Simulation summary

PBE predicts that BaHfO2S (space group P4/mmm) (at 3 GPa) has a length of lattice vector a of 4.222 Å, a c of 5.050 Å, a mass density of 7.007 g/cm³, a mean nearest-neighbor separation of 2.369 Å and a ⟨d⟩ from the Ba site to its 4 NNs of 2.986 Å.

PBEsol predicts that ZrVTe₈ (space group P422, No. 89) (-0.5% [110] uniaxial strain) has a length of lattice vector a of 6.419 Å, a c of 6.899 Å, a mass density of 6.793 g/cm³, a mean nearest-neighbor separation of 2.826 Å, a min. Te–1NN distance of 2.814 Å and a distance from tellurium to the furthest atom in its first coordination sphere of 2.936 Å.

PBE predicts that In2NAs (space group R3m) (-3% biaxial strain in the (0001) plane) has a length of lattice vector a of 3.808 Å, a c of 20.41 Å, a mass density of 6.193 g/cm³, a mean nearest-neighbor separation of 2.302 Å, a min. N–1NN distance of 2.183 Å and a distance from nitrogen to the furthest atom in its first coordination sphere of 2.280 Å.

r²SCAN gives BiRuO3 (space group R3c) (-1.2% uniaxial strain along [0001]) a length of lattice vector a of 5.762 Å, a c of 12.58 Å, a mass density of 9.864 g/cm³, a mean nearest-neighbor separation of 2.112 Å, a min. O–1NN distance of 2.049 Å and a distance from oxygen to the furthest atom in its first coordination sphere of 2.068 Å.